DFT results

compound; space group; theory; result
monoclinic Cu3Nb(PO4)4; No. 6; DFT (r2SCAN); "plasma frequency 1.21 eV; v_F,rms 2.88 ×10⁵ m/s; product of electrical resistivity ρ and carrier mean free path λ 97.1 ×10⁻¹⁶ Ω m²; plasma frequency along the direction where it is lowest 0.07 eV; largest principal plasma frequency 2.08 eV; ρλ product along the best axis 32.5 ×10⁻¹⁶ Ω m²"
monoclinic Rh3PdGe4; No. 6; DFT (r2SCAN); "plasma frequency 3.58 eV; v_F,rms 5.21 ×10⁵ m/s; product of electrical resistivity ρ and carrier mean free path λ 21.8 ×10⁻¹⁶ Ω m²; plasma frequency along the direction where it is lowest 1.86 eV; largest principal plasma frequency 5.26 eV; ρλ product along the best axis 11.1 ×10⁻¹⁶ Ω m²"
hexagonal ordered Hf0.5Ti0.5B2; No. 191; DFT (r2SCAN); "plasma frequency 4.18 eV; v_F,rms 7.53 ×10⁵ m/s; product of electrical resistivity ρ and carrier mean free path λ 22.2 ×10⁻¹⁶ Ω m²; plasma frequency along the direction where it is lowest 3.78 eV; largest principal plasma frequency 4.37 eV; ρλ product along the best axis 19.9 ×10⁻¹⁶ Ω m²"
tetragonal Ti2WCo; No. 123; DFT (r2SCAN); "plasma frequency 4.92 eV; v_F,rms 4.52 ×10⁵ m/s; product of electrical resistivity ρ and carrier mean free path λ 9.58 ×10⁻¹⁶ Ω m²; plasma frequency along the direction where it is lowest 3.38 eV; largest principal plasma frequency 5.54 eV; ρλ product along the best axis 7.57 ×10⁻¹⁶ Ω m²"
hexagonal Fe6Ge2B; No. 189; DFT (r2SCAN); "plasma frequency 3.19 eV; v_F,rms 2.82 ×10⁵ m/s; product of electrical resistivity ρ and carrier mean free path λ 20.0 ×10⁻¹⁶ Ω m²; plasma frequency along the direction where it is lowest 2.94 eV; largest principal plasma frequency 3.30 eV; ρλ product along the best axis 19.9 ×10⁻¹⁶ Ω m²"
rhombohedral La2Fe2Ni15; No. 166; DFT (r2SCAN); "plasma frequency 2.90 eV; v_F,rms 2.12 ×10⁵ m/s; product of electrical resistivity ρ and carrier mean free path λ 16.8 ×10⁻¹⁶ Ω m²; plasma frequency along the direction where it is lowest 2.85 eV; largest principal plasma frequency 3.00 eV; ρλ product along the best axis 14.4 ×10⁻¹⁶ Ω m²"
monoclinic Ca8IrGa2; No. 12; DFT (r2SCAN); "plasma frequency 1.94 eV; v_F,rms 2.39 ×10⁵ m/s; product of electrical resistivity ρ and carrier mean free path λ 33.7 ×10⁻¹⁶ Ω m²; plasma frequency along the direction where it is lowest 1.86 eV; largest principal plasma frequency 2.06 eV; ρλ product along the best axis 30.3 ×10⁻¹⁶ Ω m²"
La6Sn2Ge; Amm2; DFT (r2SCAN); "plasma frequency 1.96 eV; v_F,rms 2.60 ×10⁵ m/s; product of electrical resistivity ρ and carrier mean free path λ 35.7 ×10⁻¹⁶ Ω m²; plasma frequency along the direction where it is lowest 1.93 eV; largest principal plasma frequency 1.99 eV; ρλ product along the best axis 33.6 ×10⁻¹⁶ Ω m²"
monoclinic Sr3Cu3Si; No. 12; DFT (r2SCAN); "plasma frequency 2.41 eV; v_F,rms 3.57 ×10⁵ m/s; product of electrical resistivity ρ and carrier mean free path λ 32.8 ×10⁻¹⁶ Ω m²; plasma frequency along the direction where it is lowest 1.49 eV; largest principal plasma frequency 2.81 eV; ρλ product along the best axis 25.3 ×10⁻¹⁶ Ω m²"
Ti8C4O3N; R-3m; DFT (r2SCAN); "plasma frequency 4.67 eV; v_F,rms 4.78 ×10⁵ m/s; product of electrical resistivity ρ and carrier mean free path λ 11.6 ×10⁻¹⁶ Ω m²; plasma frequency along the direction where it is lowest 3.64 eV; largest principal plasma frequency 5.11 eV; ρλ product along the best axis 9.86 ×10⁻¹⁶ Ω m²"
tetragonal CaAg2BiSb; No. 129; r²SCAN+rVV10; "plasma frequency 4.54 eV; v_F,rms 10.3 ×10⁵ m/s; product of electrical resistivity ρ and carrier mean free path λ 26.5 ×10⁻¹⁶ Ω m²; plasma frequency along the direction where it is lowest 1.05 eV; largest principal plasma frequency 5.51 eV; ρλ product along the best axis 18.2 ×10⁻¹⁶ Ω m²"
cubic Mg3AuIn; No. 221; DFT (r2SCAN); "plasma frequency 6.01 eV; v_F,rms 9.59 ×10⁵ m/s; product of electrical resistivity ρ and carrier mean free path λ 13.8 ×10⁻¹⁶ Ω m²"
RbTlPSe4; P21/m; r²SCAN+rVV10; "plasma frequency 2.67 eV; v_F,rms 3.59 ×10⁵ m/s; product of electrical resistivity ρ and carrier mean free path λ 37.5 ×10⁻¹⁶ Ω m²; plasma frequency along the direction where it is lowest 0.40 eV; largest principal plasma frequency 4.55 eV; ρλ product along the best axis 14.4 ×10⁻¹⁶ Ω m²"
orthorhombic YMg2Ru; No. 63; DFT (r2SCAN); "plasma frequency 3.87 eV; v_F,rms 4.49 ×10⁵ m/s; product of electrical resistivity ρ and carrier mean free path λ 16.0 ×10⁻¹⁶ Ω m²; plasma frequency along the direction where it is lowest 3.65 eV; largest principal plasma frequency 4.05 eV; ρλ product along the best axis 13.3 ×10⁻¹⁶ Ω m²"
Ca2IrSi; Amm2; DFT (r2SCAN); "plasma frequency 3.75 eV; v_F,rms 5.43 ×10⁵ m/s; product of electrical resistivity ρ and carrier mean free path λ 20.6 ×10⁻¹⁶ Ω m²; plasma frequency along the direction where it is lowest 1.76 eV; largest principal plasma frequency 5.82 eV; ρλ product along the best axis 9.17 ×10⁻¹⁶ Ω m²"
orthorhombic Ce3Sn5; No. 63; DFT (r2SCAN); "plasma frequency 2.06 eV; v_F,rms 2.33 ×10⁵ m/s; product of electrical resistivity ρ and carrier mean free path λ 30.2 ×10⁻¹⁶ Ω m²; plasma frequency along the direction where it is lowest 1.89 eV; largest principal plasma frequency 2.26 eV; ρλ product along the best axis 26.6 ×10⁻¹⁶ Ω m²"